Calculated properties

[LDA on r²SCAN+rVV10 geometries] Pca2_1 ZrO2 (001) slab in vacuum (6 cation layers), polarization along the c axis, 1×2 cell, 2 added OH⁻ ions on the positive face and 2 added H⁺ ions on the negative face, 1 Nb_Zr with 1 N_O in the 53 Å² cell, dopants in the outer cation layer of the positive polar surface (remark: not checked against measurements; includes a lasting rearrangement of the host; sensitive to the arrangement of H): dopant-induced shift in the vacuum-level step ΔE_vac (P+ surface minus P− surface) = -0.19 eV
[HSE] zinc-blende ZnS [F-43m], Au on Zn's site, with the pure elements as reservoirs (remark: not checked against measurements): formation energy with the Fermi level at midgap = 2.71 eV, thermodynamically stable charge state at E_F = E_VBM + E_g/2 = -1 e, defect formation energy of the +1 charge state for E_F at the valence band edge = 3.04 eV, defect formation energy of the 0 charge state for E_F at the valence band edge = 3.33 eV, defect formation energy of the -1 charge state for E_F at the valence band edge = 4.40 eV
[r²SCAN on r²SCAN+rVV10 geometries] bare Ru(0001), Si atom (bonded to 2 H and 2 N) of intact adsorbed SiH2(NEt2)2, coverage 0.63 per nm² (remark: at best metastable, as a reacted form is lower): initial-state Bader charge of Si (no core hole) = 2.85 e
[GGA-PBEsol] Ta [Im-3m], randomly placed Re atoms on Ta sites, 3.0 per 100 lattice sites: ρ = 17.3 g cm⁻³, volume change relative to the perfect crystal with the same number of lattice sites (uncertainty at least 0.5 percentage points) = -0.6 %
[PBE0-D3(BJ)//ωB97X-D3(BJ)] gas-phase abstraction Rh(MeCp)(chd) + Br → Rh(cyclo[CH2CHCHCHCHCH])(MeCp) + HBr, chd: 1,3-cyclohexadiene (remark: the same calculation in ωB97M-V missed its lab check on transition metals' reaction enthalpies): enthalpy change from reactants to products at 298 K = -22.0 kJ/mol
[r²SCAN] amorphous Ga2O3, Ga atom (bonded to 4 O; 2.38 Å from the defect) at an O vacancy holding two H (charge +2; as one H on metal and a hydroxyl; the missing O was bonded to 3 Ga; nearest metals Ga at 1.9 Å, Ga at 2.3 Å, Ga at 2.5 Å, Ga at 2.7 Å and Ga at 2.9 Å) (remark: such values missed their lab check; a learned potential made the glass): quadrupole interaction constant C_Q of the ⁷¹Ga nucleus = 27.2 MHz, asymmetry parameter η of the electric field gradient tensor = 0.57
[GGA-PBEsol] zinc blende AlN with Mg on 37.5% of the cation sites and W on 12.5% of the cation sites, stress-free, one quasi-random Al24Mg18W6N48 cell (remark: not checked against measurements): energy relative to the wurtzite phase = 3.0 meV per formula unit
[RPBE-D3//r²SCAN+rVV10] acetylacetone (enol) adsorbed on bare InAs(110), coverage 0.64 per nm², intact (remark: the same calculation in r2SCAN+rVV10 missed its lab check): adsorption energy E_ads (negative = exothermic) = -0.71 eV
[GGA-PBEsol] clean alpha-Al2O3 (0001), band of the rock of CH3 bonded to Si (mixed with the antisymmetric Si-C stretch of CH3 bonded to Si; the 3rd highest in wavenumber of 4 such; one mode per cell) at the reacting site after the step SiMe3Cl → SiMe3* + Cl*, computational cell 1.4 nm² in area (remark: not checked against measurements; other bonds also changed, which the equation doesn't show; the product may have lower forms; rough, from few k-points): in-plane IR intensity per cell (x + y) = 160 km/mol
[HSE06 on r²SCAN geometries] amorphous In-Ga-Zn oxide (In:Ga:Zn = 1:4:1), O atom (bonded to 2 Ga and 1 Zn; to 2 Ga and 2 Zn without the defect; 3.10 Å from the defect) at an O vacancy (charge 0; the missing O was bonded to 1 In, 1 Ga and 1 Zn; nearest metals In at 2.3 Å, Zn at 2.3 Å, Ga at 2.6 Å, Ga at 2.6 Å and Zn at 3.2 Å) (remark: such values missed their lab check; a learned potential made the glass; it may ionize in a larger cell; includes a lasting rearrangement of the glass): C_Q(¹⁷O) = 6.05 MHz
[DD-r²SCAN] 4H-silicon carbide [P6_3mc], complex of a S-on-C substitution and the N interstitial, hexagonal C site, spin moment 1 μB in charge state 0 and 0 μB in charge state -1, metastable in charge state 0 (remark: one charge is never the lowest (negative U); such values missed their lab check): emission linewidth at 0 K for electron capture by the 0 charge state = 0.52 eV, full width at half maximum of the emission band at 0 K for hole capture at charge -1 = 0.39 eV
[CCSD(T)//ωB97X-D3(BJ)] gas-phase dissociative ionization of the SiCl2–tetrahydrofuran complex to SiCl2⁺, free neutral THF and 2 electrons, thf: tetrahydrofuran (remark: not checked against measurements): thermochemical reaction threshold ΔE(0 K) = 10.44 eV
[RPBE] Ni [Fm-3m], Au on Ni's site next to a vacancy of Ni, in the lowest form on its migration path: local magnetic moment on the solute atom = 0.0 Bohr magnetons, defect-induced magnetic moment change ΔM = -1.5 Bohr magnetons
[HSE06 on r²SCAN geometries] amorphous InGaZnO_x (In/Ga/Zn molar ratio 1/3/6), O atom (bonded to 1 In, 1 Ga and 2 Zn at 1.87 to 2.15 Å), pristine, quenched model 8 (remark: such values missed their lab check; a learned potential made the glass): C_Q(¹⁷O) = 2.72 MHz
[ωB97X-D3(BJ)] TS of the protolysis GeH4(g) + (CH3)2NNH2(g) → GeH3NHN(CH3)2(g) + H2(g), on the S = 0 spin surface: imaginary frequency magnitude = 1337 cm-1, Ge–H distance for the extra bond between the two reactants = 2.09 Å, MBO of the extra Ge–H bond between the two reactants = 0.14, Hirshfeld group charge Q of the atoms originating from the first reactant = -0.14 e
[HSE06 on r²SCAN geometries] In-Zn-O in the amorphous phase (In:Zn at. ratio 1:5), Zn atom (bonded to 4 O; 3.34 Å from the defect) at an O vacancy holding two H (charge 0; as two H on metals; the missing O was bonded to 2 In and 2 Zn; nearest metals Zn at 2.1 Å, Zn at 2.1 Å, In at 2.2 Å, In at 2.8 Å and Zn at 3.2 Å) (remark: such values missed their lab check; a learned potential made the glass): ⁶⁷Zn NMR quadrupolar coupling parameter C_Q = 16.6 MHz
[LAK on r²SCAN geometries] cubic SrTiO3 (Pm-3m) with a 1.23% Cl fraction on the O sublattice (6.2×10²⁰ cm⁻³), periodic neutral impurities, r2SCAN lattice of the undoped host, spin-orbit coupling neglected (remark: not checked against measurements; forms that distort the whole host were lower): cell volume times rms matrix element of the dopant potential between conduction states separated by 0.54 Å⁻¹ and lying 0.04 eV from the band edge = 12 eV Å³
[BEEF-vdW on rev-vdW-DF2 geometries] H/Si(110) (1 ML, on-top sites), ordered monolayer of the alkene C10H20 (Si-H* + R-CH=CH2 → Si-CH2CH2R*, R = octyl) (remark: not checked against measurements; a small difference, which magnifies errors): incremental reaction energy per added molecule (3.19 → 4.79 nm⁻², negative if exothermic) = -1.5 eV
[r²SCAN+rVV10] individual Ni adatom on Rh(111) at +3% (tensile) in-plane biaxial strain (remark: this method missed its lab check on metal adatoms; the slab's magnetism may be an artefact): E_b of the adatom relative to the free atom (negative = bound) = -3.860 eV
[LAK on r²SCAN geometries] Ga-Zn-O in the amorphous phase (Ga:Zn at. ratio 1:5), O atom (bonded to 2 Ga and 1 Zn; 3.88 Å from the defect) at interstitial H (charge +1; as a hydroxyl; nearest metals Zn at 2.5 Å, Zn at 2.6 Å, Zn at 2.6 Å, Zn at 2.7 Å and Zn at 2.7 Å) (remark: such values missed their lab check; a learned potential made the glass; includes a lasting rearrangement of the glass): C_Q(¹⁷O) = 5.63 MHz
[PBEsol on rescaled r²SCAN geometries] molybdenum disilicide [I4/mmm], free-standing (101) slab, 1.19 nm thick,, conduction along [1-1-1] at 300 K, slab of 12 atomic layers cleaved to leave Si 0.99 Å above the underlying Mo plane on each face, ordered array of 7.4 H adatoms per nm² on the upper face (remark: not checked against measurements): G_ball/W = 4.54 G₀/nm, ballistic conductance per unit area = 0.298 ×10¹⁵ S/m², bulk-normalized ballistic conductance per area = 1.91, relative conductivity σ/σ_bulk (constant-τ approximation, same τ for both) = 1.03, ballistic conductance relative to the clean film along the same crystal direction = 0.718
[HISS] F-decorated V_O near the interface between the (001) face of monoclinic HfO2 and amorphous SiO2, 1.5 Å inside the m-HfO2 layer, measured from interface 1 (remark: one site in one model; a lower state of another sort isn't counted; not checked against measurements): binding energy (positive if bound) relative to a free F atom (Fermi level at the VBM of monoclinic HfO2) = 3.55 eV, binding energy (positive if bound) relative to a free F atom (Fermi level at mid-gap of monoclinic HfO2) = 6.81 eV
[r²SCAN with HSE06 band edges] cubic strontium titanate [Pm-3m], Ir-on-Sr substitution, growth conditions chosen to minimise the dopant's formation energy, chemical potentials of 0 eV (Ir) and -5.83 eV (Sr) referenced to the elements (remark: not checked against measurements): formation energy with the Fermi level at midgap = 2.21 eV
[r²SCAN + harmonic transition-state theory] vacant O site near the interface of SiO2 on 4H-SiC (0001) and (000-1), 5.2 Å into the amorphous SiO2 from interface 1, the Si face, (0001), of 4H-SiC against SiO2, total charge 0, reaction: Si-Si + NH3 → Si-NH2 + H-Si (remark: one path at one site in one model; an end point may not be fully relaxed; more than one step, with one saddle converged; only H's modes are counted, with one too many at the saddle; no tunnelling; not checked against measurements): reverse-rate isotope ratio, H over D, at T = 125 °C = 0.7, reverse-rate isotope ratio, H over D, at T = 400 °C = 0.8
[transition-state theory on rev-vdW-DF2//r²SCAN+rVV10] InSb(110) surface without adsorbates, reaction Si2H6(g) → SiH3* + SiH3* (dissociative adsorption; SiH3 goes to the In atom and SiH3 to the Sb atom) at two bonded surface atoms (bare In and bare Sb), slab model with a 1.80 nm² lateral cell (remark: r2SCAN+rVV10 missed its lab check on barriers): log₁₀ of the rate of crossing the barrier from the gas, per free site, in s⁻¹, at p = 1 Torr and T = 300 °C = -8.0, log₁₀ of the rate of crossing the barrier from the gas, per free site, in s⁻¹, at p = 1 Torr and T = 400 °C = -6.4, log₁₀ of the rate of crossing the barrier from the gas, per free site, in s⁻¹, at p = 1 Torr and T = 500 °C = -5.2, log10 of the rate coefficient in s⁻¹ for crossing the barrier out of the adsorbed state at 300 °C = -1.0, log10 of the rate coefficient in s⁻¹ for crossing the barrier out of the adsorbed state at 400 °C = 1.0, log10 of the rate coefficient in s⁻¹ for crossing the barrier out of the adsorbed state at 500 °C = 2.5
[ωB97M-V/C-PCM//B3LYP-D4] cleavage of the Si–Ge bond by HF in water for the Si(OH)3-Ge(GeH3)3 cluster model of SiGe, 3 additional explicit water molecules, 1 M etchant, associative mechanism (remark: this method missed its lab check): product-complex free energy at 25 °C, referenced to the free reactants = -68.8 kJ/mol
[rev-vdW-DF2] adsorbed Al(acac)(CH3) on the aluminum-terminated (100) face of NiAl, acac: acetylacetonate (remark: this method missed its lab check): formation energy referenced to solid Al and gas-phase CH4, H2O and H2 = 1.12 eV
[r²SCAN ΔSCF on HSE06 geometries] pseudomorphic Si0.5Ge0.5/Si(001), Si atom (bonded to 2 Si at 2.35 to 2.48 Å and 1 Ge at 2.40 Å; 2.1 Å from the defect's centre; 6.3 Å into the Si0.5Ge0.5 from the interface) at a Ge vacancy (charge 0; 4.9 Å into the Si0.5Ge0.5 from the interface) in a stack (remark: atoms' shifts narrowly missed their lab check; one small model of the interface; the frozen core made Si's shifts 12% too large in test molecules): Si 2p core-level shift relative to the same atom in the defect-free structure = -0.11 eV
[r²SCAN+rVV10] amorphous ZrF4, ligand transfer F* + AlCl(CH3)2 → Cl* + AlF(CH3)2, which hands Cl to a top Zr atom (originally bonded to 6 F), periodic surface cell, 1.39 nm² in area (remark: not checked against measurements; one site of one small amorphous model): relative energy of the most stable bound configuration found, referenced to the separated reactants = -1.90 eV, ΔE from the most strongly bound state found to the isolated products = 1.94 eV
[PBE0-D3(BJ)/SMD//B3LYP-D4] Si(CH3)3-OH + H2O reaction (aqueous, H3PO4-assisted, Si-O cleavage, low-k OSG cluster model), 3 additional explicit water molecules, 1 M etchant, associative mechanism (remark: this method missed its lab check): G_rel of the reactant complex (RC) at 25 °C, with the infinitely separated reactants set to zero = 17.9 kJ/mol, Gibbs free energy of the first transition state (Si-O bond formation and H transfer) relative to the separated reactants at 25 °C = 79.6 kJ/mol, free energy ΔG of the reaction intermediate referenced to infinitely separated reactants (adduct, 25 °C) = 79.6 kJ/mol, product-complex free energy at 25 °C, referenced to the free reactants = 6.4 kJ/mol
[PBEsol on HSE06 geometries] wurtzite aluminum nitride, Mo-on-Al substitution, charge -1, spin 2, about C1 symmetry, nucleus: Al with 4 N at 1.82 to 1.91 Å, 3.21 Å from the atom with the most spin (remark: the isotropic part lacks core polarization): isotropic hyperfine parameter a for ²⁷Al = 8.41 MHz, ²⁷Al anisotropic hyperfine constant b (A∥ = a + 2b) = -0.50 MHz
[TASK on r²SCAN geometries] In2O3 (cubic, Ia-3) with 6.25% Ce occupancy of the In sublattice (1.9×10²¹ cm⁻³), neutral dopant in a periodic supercell, site coordinated by 6 O, undoped r2SCAN lattice parameters, site symmetry 2, without SOC (remark: the same calculation in HSE06 missed its lab check; another form is close in energy, and other methods may prefer it; dopant states pin the Fermi level, so the carrier count is an estimate): computed doping-induced change in the separation of the host-like conduction and valence band edges = 0.271 eV